DFT results

With HSE06, we obtain for a complex of an O substitutional on N and the H interstitial in BN in F-43m (minimum-energy configuration at every charge state) (remark: the pair may not be bound; not checked against measurements) a ΔE_form at ε_vol = -1.5% (hydrostatic), q = +2, EF at VBM of 192 meV, a ΔE_form at ε_vol = +1.5% (hydrostatic), q = +2, EF at VBM of -193 meV, a ΔEf at -2% biaxial strain in the (001) plane, lowest-energy defect orientation, q = +2, EF = E_VBM of 534 meV, a ΔEf at +2% biaxial strain in the (001) plane, lowest-energy defect orientation, q = +2, EF = E_VBM of -85 meV, a formation energy at -1% strain under [110] uniaxial stress relative to the unstrained crystal, charge state +2, energetically most favourable orientation, Fermi level at the valence band maximum of 142 meV and a formation energy at +1% strain under [110] uniaxial stress relative to the unstrained crystal, charge state +2, energetically most favourable orientation, Fermi level at the valence band maximum of -92 meV. With r²SCAN with a full core hole, we obtain for an O atom (neighbours Zn at 1.93 Å (which has 4 O), In at 2.18 Å (5 O), In at 2.21 Å (6 O), In at 2.30 Å (5 O)) in amorphous In-Zn oxide (In:Zn = 1:1) (defect-free, quenched sample 1, 1 eV broadening, energy scale calibrated to ZnO's measured peak) (remark: such values missed their lab check; a learned potential made the glass) an O K-edge absorption onset at a cross section of 0.25 Mb of 531.77 eV, a normalized first moment of the O K-edge XAS spectrum over 528–548 eV of 538.20 eV, an O K-edge XAS peak position (1st of 4 peaks) of 533.2 eV, an O K-edge photoabsorption peak location (no. 2 of 4) of 535.6 eV, an energy of the 3rd of 4 peaks in the O K-edge XAS spectrum of 538.0 eV and an O K-edge XANES peak energy (peak 4 of 4) of 541.5 eV. Calculations on an M-phase (P21/c) HfO2 (110) film with 8 layers of metal ions and vacuum on both sides (after adsorption of 1 H2O per 38 Å² on each of the two surfaces) with one-shot HSE06 on r²SCAN+rVV10 orbitals and geometries (remark: not checked against measurements; sensitive to the arrangement of H) yield a ΔIP vs. bare film (bulk VBM reference, mean of both surfaces) of 0.73 eV. With HSE06, we obtain for a Mn substitutional on Ga in α-GaN (charge -1, spin 5/2, about C3v symmetry, nucleus: Ga with 4 N at 1.90 to 1.96 Å, 3.19 Å from the atom with the most spin, mean of 6 alike) (remark: the isotropic part lacks core polarization) a smallest-magnitude principal value of the ⁶⁹Ga hyperfine tensor of 7.44 MHz, a gallium-69 hyperfine parameter along the principal axis of second-strongest coupling of 8.28 MHz and a largest-magnitude principal value of the ⁶⁹Ga hyperfine tensor of 9.53 MHz. Calculations on an isolated pair of neutral Zn and Pb atoms (lowest electronic state found, relative to the separate atoms) with scalar-relativistic Hartree-Fock (remark: not checked against measurements) yield an interaction energy at a separation of 0.8 Å of 532.5 eV, an interaction energy at a separation of 0.9 Å of 333.2 eV and an interaction energy at a separation of 1 Å of 212.3 eV. Calculations on gaseous SiCl3(OiPr) (name: trichloro(isopropoxy)silane) with binary-encounter-Bethe (BEB) theory on Hartree-Fock orbitals with an ωB97M-V threshold (remark: not checked against measurements) yield an electron collisional ionisation rate coefficient in a Maxwellian plasma with kT_e = 2 eV of 2.4e-16 m³/s, an electron collisional ionisation rate coefficient in a Maxwellian plasma with kT_e = 3 eV of 2.6e-15 m³/s, an electron collisional ionisation rate coefficient in a Maxwellian plasma with kT_e = 5 eV of 2.1e-14 m³/s and an electron collisional ionisation rate coefficient in a Maxwellian plasma with kT_e = 10 eV of 1.3e-13 m³/s. Calculations on c-C5H5(a) + O(a) → c-[CCHCHCHCH](a) + OH(a) on Ru(10-15) with harmonic transition-state theory on rev-vdW-DF2 (remark: this method missed its lab check on barriers) yield a log10(kf/s⁻¹) at 200 °C, per site at unit coverages of -0.9, a log10(kf/s⁻¹) at 300 °C, per site at unit coverages of 1.5, a log10(kf/s⁻¹) at 400 °C, per site at unit coverages of 3.3 and a log10 kb (s⁻¹ per site, unit coverages) at 300 °C of 1.6. Calculations on the Σ5 (430)/(100)[001] asymmetric tilt grain boundary in fcc Ir with PBEsol + Landauer transport (remark: the same calculation in r2SCAN missed its lab check) yield a RA product of 0.743 fΩ m², an average reflection probability R of 60.3 % and a specific Landauer conductance (per unit area) of 0.8115 ×10¹⁵ S/m². With transition-state theory on rev-vdW-DF2//r²SCAN+rVV10, we obtain for tetrakis(tert-butoxo)hafnium adsorbed on a full inhibitor layer of butanethiol (bound by BuSH → C4H9S* + ½ H2; 6.1 per nm²) on bare Cu(111) surface (1.48 nm² surface unit cell, gas-phase pressure of 10 Pa) (remark: not checked against measurements; with estimated vibrations) a log10 of the equilibrium fractional coverage by the intact molecule at 250 °C, ignoring reactions of -13.0. With rev-vdW-DF2, we obtain for the Al(CH3)Cl/Rh(111) adsorption system (remark: some starts fell apart, so it may be short-lived) a total net Bader charge summed over the adsorbate atoms of 0.75 e, a work function shift on adsorption at 1 adsorbate per 1.01 nm² of -0.17 eV and a highest harmonic wavenumber of the adsorbate of 3028 cm⁻¹. Calculations on Cu9S5 in R-3m (r2SCAN structure) with LAK yield an average carrier speed at the Fermi level of 2.89 ×10⁵ m/s. Calculations on the gas-phase dissociation BiPh2 → BiPh + Ph with B2GP-PLYP-D3(BJ)//ωB97X-D3(BJ) (remark: not checked against measurements) yield a BDE at 0 K of 2.32 eV. With r2SCAN, we obtain for germanium dangling bond with two Ge neighbors and one O neighbor, near the interface between Ge(001) and GeO2 (0.9 Å into the Ge from interface 1, total charge +1, reaction: Ge-H → bare Ge + H in a nearby bond) (remark: one path at one site in one model; more than one step, with one saddle converged; a carrier stays in the bands, so the reacting atoms have another charge; not checked against measurements) a forward energy barrier of 1.80 eV and a reverse activation energy of 0.56 eV. Calculations on t-Hf0.5Zr0.5O2:Ga (P42/nmc) with 12.5% Ga on the cation sublattice and 3.12% charge-compensating V_O on the O sublattice (zero pressure, one Hf14Zr14Ga4O62 SQS) with HSE06 (remark: the same calculation in r2SCAN+rVV10 missed its lab check; the tetragonal cell is distorted, and is tetragonal only on average) yield a mean strain-clamped static permittivity, electronic plus ionic of 26.5, a lowest principal static dielectric constant at constant strain of 22.0, an intermediate principal low-frequency dielectric constant at constant strain, ionic plus electronic of 27.4 and a largest principal static dielectric constant at fixed strain of 30.1. Calculations on a single N-for-O substitution in an amorphous oxide with cation composition In:Ga:Zn = 2:3:1 (in place of an O atom that was bonded to Ga at 1.94 and 2.06 Å and In at 2.23 and 2.37 Å, Fermi level at the bottom of the conduction band, with 1/2 N2 and 1/2 O2 as references) with HISS (remark: a learned potential made the glass; not checked against measurements, and a related check on crystals missed; a single hole may be bound too weakly; one site in one model) yield a ΔEf (charge 0) of 4.83 eV. Calculations on EtOH adsorbed on 4H-SiC(0001), with one H on each top Si atom (associative (non-dissociative) adsorption at 1.02 nm⁻²) with rev-vdW-DF2//r²SCAN+rVV10 (remark: not checked against measurements) yield an E_ads (negative for stable adsorption) of -0.21 eV. Calculations on Y substituting for Zr paired with an O vacancy at the 180° domain wall on (100) in polar orthorhombic (Pca2₁) ZrO2 (with the tetragonal pattern reversed and the polar layers in register, charge +1, defect at (0, 0, 0) and (0.25, -0.25, -0.25) of the non-polar parent's cell, 3-fold O site, one defect per 51 Å² of wall) with HSE06 on r²SCAN+rVV10 geometries (remark: not checked against measurements; the wall slides freely from some places; the wall is held partway through a step, so it depends on the defects' spacing; uncorrected for its images' field, which can attract the wall) yield a defect–domain-wall binding energy (positive = attractive) of 0.968 eV. With ωB97M-V without VV10//ωB97X-D3(BJ), we obtain for gaseous CoCp(CO)2 (name: dicarbonyl(cyclopentadienyl)cobalt) (remark: not checked against measurements) an electronic contribution to the mean static polarizability of 16.0 Å³. With rev-vdW-DF2, we obtain for a bilayer of WSSe (Se-W-S from the bottom) on MoSSe (S-Mo-Se from the bottom) in AbA BcB stacking (sites lettered from the bottom, anions in capitals, strained to a common lattice) (remark: not checked against measurements; sensitive to the choice of valence shells) an interlayer spacing d (between the facing atomic planes) of 3.227 Å. With r2SCAN, we obtain for Si3Ge (P-4m2) with P on 2.08% of the Si sites (7.5×10²⁰ cm⁻³) (ordered alloy, periodic array of neutral dopants, site beside 4 Si, at the undoped r2SCAN lattice, site symmetry -42m, no spin-orbit coupling) (remark: the same calculation in HSE06 missed its lab check; another form is close in energy, and other methods may prefer it) an optical effective mass m*_opt from rigidly filling the undoped host's conduction band with as many electrons of 0.444 m0 and a rigid-band unscreened plasma energy of the pristine host at equal electron density of 1.53 eV. Calculations on AlMeCl2 adsorbed on bare Mo(110) (coverage 0.89 per nm², reacted: split into AlCH3 (on Mo) and 2 × Cl (on Mo), 2 Al-Cl bonds opened) with r²SCAN+rVV10 (remark: this method missed its lab check; counts from the monomer, though the vapour can be largely dimers; other products may be lower) yield a reactive chemisorption energy, gas-phase reference (negative = exothermic) of -3.77 eV. With rev-vdW-DF2, we obtain for the reaction CH2NH2* → CHNH2* + H* on Al-terminated Al3Ti(110) a length of the breaking C-H bond in the transition state of 1.72 Å, a magnitude of the imaginary frequency at the transition state in the rigid-slab approximation of 784 cm⁻¹, a q_Bader(ads) at the TS of -1.71 e and a ΔZPE‡ (forward) of -0.19 eV. With rev-vdW-DF2, we obtain for Ni in place of one Al atom 2.1 Å below the Al/Co-terminated CoAl(110) surface (remark: magnetic, but relaxed without spin) a vertical offset of Ni above the highest atoms of the clean substrate of -2.14 Å, an off-site displacement of Ni of 0.02 Å, a distance from the nickel atom to its nearest cobalt neighbor of 2.36 Å, a distance from the nickel atom to its nearest aluminum neighbor of 2.78 Å, a Bader charge on Ni of -0.20 e and a max. host atom displacement of 0.05 Å. With scalar-relativistic r²SCAN, we obtain for a free pair of neutral neon and technetium atoms (lowest electronic state found, unrestricted calculation) a Nα − Nβ at R = 0.5 Å of 3, a Nα − Nβ at R = 0.6 Å of 1, a Nα − Nβ at R = 0.7 Å of 1, a Nα − Nβ at R = 0.8 Å of 1, a Nα − Nβ at R = 0.9 Å of 1 and a Nα − Nβ at R = 1 Å of 1. Calculations on the etch step (*Ge)SiH2F + H(g) → *Ge• + SiH3F(g) (H• breaking the last Si-Ge back bond, from the Si side) on H-terminated Ge(111) (one H per surface Ge atom) (supercell cross-section 1.25 nm²) with RPBE//r²SCAN+rVV10 (remark: not checked against measurements) yield a binding energy of the reactant to the surface (negative if bound) of 0.08 eV, an energy of the separated products relative to the separated reactants of -1.58 eV, an E(adsorbed products) − E(separated reactants) of -1.46 eV and a desorption energy of the gas-phase product of -0.12 eV. Calculations on the gas-phase reaction TiF2Cl2 → TiFCl2 + F with a collision-limit estimate on CCSD(T)//PBE0-D3(BJ) (remark: not checked against measurements) yield a log10 of the upper limit to the high-pressure-limit rate constant (s⁻¹) at 200 °C of -41.3, a log10 of the upper limit to the high-pressure-limit rate constant (s⁻¹) at 300 °C of -31.1 and a log10 of the upper limit to the high-pressure-limit rate constant (s⁻¹) at 400 °C of -23.9. Calculations on SiClF3 adsorbed on Si-terminated Mo3Si(110) with rev-vdW-DF2 yield a F–Si bond length in the adsorbate of 1.58 Å and a Si–Cl bond length in the adsorbate of 2.01 Å. With HSE06 on r²SCAN+rVV10 geometries, we obtain for w-ZnO (stress-free, lowest unconstrained path found for polarization reversal in 48 formula units) a computed band gap Eg (at the transition state) of 2.6 eV. With LDA, we obtain for tetragonal (P42/nmc) HfO2 with Mg on 3.12% of the cation sites and compensating vacancies on 1.56% of the O sites (clamped to the polar phase's (111) plane at +1% biaxial strain, in its own lowest orientation, one quasi-random Hf31MgO63 cell) (remark: not checked against measurements; the tetragonal cell is distorted, and is tetragonal only on average) a computed band gap Eg (counting any defect levels) of 4.2 eV. With HSE06 (relaxed in HSE06) + transition-state theory with r²SCAN prefactors, we obtain for interstitial H in a-InGaZnO4 at a reduced density of 5.24 g/cm³ (model 6 (168 atoms/cell)) (remark: a learned potential made the glass; the activation energy is too high, to judge by measurements) an activation energy Ea for diffusion of the defect with charge +1 between 100 and 400 °C of 1.44 eV and an Arrhenius pre-exponential of the diffusivity as log10(D0 in cm²/s), q = +1, T = 100–400 °C of -1.5. With HSE06, we obtain for monoclinic (P21/c) HfO2 with Y on 12.5% of the cation sites and compensating vacancies on 3.12% of the O sites, with the dopants filling adjacent cation planes in turn, normal to the polar phase's a axis (Hf28Y4O62 periodic cell, no epitaxial constraint, relaxed lattice) (remark: not checked against measurements) a shortest lattice parameter of the pseudocubic cell of 5.174 Å, an intermediate axis length of the pseudocubic unit cell of 5.190 Å and a length of the longest pseudocubic cell edge of 5.336 Å. With PBE0-D3(BJ)/SMD//B3LYP-D4, we obtain for Si–Si bond breaking by F⁻ attack on Si(SiH3)(OH)F-SiH3 in water (cluster model for Si) (1 M etchant, 3 more waters treated explicitly, associative channel) (remark: this method missed its lab check) a ΔG(separated reactants → reactant complex) at 25 °C of 13.6 kJ/mol, a G_rel of the 1st intermediate (adduct, T = 25 °C, referenced to separated reactants) of 8.4 kJ/mol, a ΔG_TS2 (Si-Si breaking, T = 25 °C, relative to the free reactants) of 47.9 kJ/mol, a ΔG of the second intermediate vs. separated reactants (bond broken, new group bound to the center, 25 °C) of 34.1 kJ/mol, a relative free energy of TS3 (2 H transfers, 25 °C, isolated reactants = 0) of 43.8 kJ/mol and a Gibbs free energy of the product complex relative to the separated reactants at 25 °C of -85.7 kJ/mol.